Calculated properties

Task: estimate the DFT-PBEsol result for the CdCa2AsSb(100) surface [Cmc21] (8.8 Å film).
Answer: ionization potential 3.68 eV

Task: estimate the DFT-r2SCAN result for C_B in Mo5B2P [Fmmm] (1 in 8).
Answer: substitution energy 1.78 eV